compound & system & functional & remark & core-level Ta 4f7/2 binding energy (from the Fermi level, calibrated to one measured line) [eV] \\
\hline
clean (100) facet of the cubic polymorph of TaN (distorted structure) & surface Ta atom (bonded to 5 N, and to C of the adsorbate; 0.4 Å below the adsorbate-free surface's top heavy atom; one of 2 alike) beside intact adsorbed W(CO)6, at a coverage of 0.65/nm² & PBEsol ΔSCF on r²SCAN+rVV10 geometries & its lab check passed, but had no case like this; the thin slab distorts; the surface is metastable, as it has a lower form; a lower magnetic state wasn't used; the slab is probably too thin, so it may be 0.4 eV off; its calibration, in a metal, may not carry over & 23.38 \\